Calculated properties

crystal, symmetry, case, theory, remark, result
Ta3CrN6, "P-1, no. 2", -, r²SCAN, -, total magnetic moment per atom 0.0 μ_B/atom
TiInN2, "P3, no. 143", -, r²SCAN, -, theoretical density 6.13 g/cm³; energy relative to competing phases 125 meV atom⁻¹; cohesive energy 5.08 eV atom⁻¹; density of states at the Fermi level 0.19 per eV per atom
Sr2AlS3, P-31m, -, r²SCAN, -, enthalpy of formation -1.9 eV atom⁻¹
NiCs2As2 (0 2 1), "Pmma, no. 51", spin polarisation off, r²SCAN, perhaps lowered by a distortion, surface formation energy 0.2 J m⁻²
MoCa3O5, "C2/m, no. 12", -, HSE, -, theoretical minimum direct band gap 1.74 eV; theoretical density 4.11 g/cm³
Pb9CuPd8CoZr9, "I-4m2, no. 119", "double counting: fixed, bands: r2scan, kelvin: 600", "r2SCAN+DMFT at 600 K with a fixed double counting, paramagnetic", -, band gap of the paramagnetic state from DMFT 0.0 eV; maximum persistent local magnetic moment along one axis in the paramagnetic state (DMFT) 1.00 μB; largest single-axis instantaneous local moment from dynamical mean-field theory 1.52 μB
HfGeAs2, "P4/nmm, no. 129", -, r2SCAN+rVV10, -, mean atomic volume 19 A^3/atom
Sc2Be2C2S, P63/mmc, -, r²SCAN, -, shear modulus 122 GPa; elastic modulus (E) 289 GPa